DFT results

HSEsol run on CeSiO4 (space group I41/amd), neutral Si vacancy, Si-rich finished: ΔEf = 12.37 eV
r²SCAN run on zinc orthotitanate (Zn2TiO4) (space group P4322), neutral V_O defect, at the O-rich extreme finished: ΔEf = 4.67 eV
r²SCAN run on CaIrSn (space group Pnma), neutral V_Ca defect, at the Ca-rich extreme finished: ΔEf = 3.19 eV
r2SCAN+rVV10 run on MgCdTe2 (space group P-4m2), neutral V_Cd defect, at the Cd-rich extreme finished: ΔEf = 3.34 eV
r²SCAN run on Th2Zn17-type Y2Co17, neutral V_Y defect, at the Y-rich extreme finished: ΔEf = 4.18 eV
r²SCAN run on manganese tantalate (MnTa2O6) (space group P42/mnm), neutral V_O defect, at the O-rich extreme finished: ΔEf = 6.59 eV
r²SCAN run on CaLaPt (space group P4/mmm), neutral V_La defect, at the La-rich extreme finished: ΔEf = 3.31 eV
r²SCAN run on La6Ir3Ag (space group Cm), neutral Ir vacancy, Ir-rich finished: ΔEf = 1.70 eV
r²SCAN run on Sr2Pd2In (space group C2/c), neutral Sr vacancy, Sr-rich finished: ΔEf = 2.32 eV
r²SCAN run on ZrTiNbN4 (space group Amm2), neutral V_N defect, at the N-rich extreme finished: ΔEf = 2.79 eV
HSE run on InGa3O6 (space group Cm), neutral V_O defect, at the O-rich extreme finished: ΔEf = 4.04 eV
r²SCAN run on La3Ru2Sn3 (space group C2/m), neutral V_Sn defect, at the Sn-rich extreme finished: ΔEf = 1.53 eV
r²SCAN run on NdCu2Mn5O12 (space group Immm), neutral V_O defect, at the O-rich extreme finished: ΔEf = 3.10 eV
r2SCAN+rVV10 run on Na2SbBr5 (space group C2), neutral V_Br defect, at the Br-rich extreme finished: ΔEf = 1.86 eV
r²SCAN run on Hf3IrN (space group Cmcm), neutral V_N defect, at the N-rich extreme finished: ΔEf = 4.54 eV
r²SCAN run on Na3AsSe3 (space group P213), neutral V_Se defect, at the Se-rich extreme finished: ΔEf = 2.10 eV
HSE run on ZnInAsSe (space group R3m), neutral V_Se defect, at the Se-rich extreme finished: ΔEf = 3.21 eV
r2SCAN+U run on Na2CoGeO4 (space group Pmn21), neutral V_O defect, at the O-rich extreme finished: ΔEf = 4.15 eV
r2SCAN+rVV10 run on Sc3SbTe2 (space group Immm), neutral V_Sc defect, at the Sc-rich extreme finished: ΔEf = 0.75 eV
r²SCAN run on Li2GeN2 (space group I-42d), neutral V_N defect, at the N-rich extreme finished: ΔEf = 3.23 eV
r²SCAN run on AgCu2SbSe4 (space group I-42m), neutral V_Cu defect, at the Cu-rich extreme finished: ΔEf = 0.47 eV
r²SCAN run on Y3Zr4N8 (space group C2/m), neutral N vacancy, N-rich finished: ΔEf = 2.91 eV
r²SCAN run on CdAlSbS (space group Pna21), neutral V_S defect, at the S-rich extreme finished: ΔEf = 3.65 eV
r²SCAN run on Zr3O4Te2 (space group I4/mmm), neutral V_O defect, at the O-rich extreme finished: ΔEf = 5.62 eV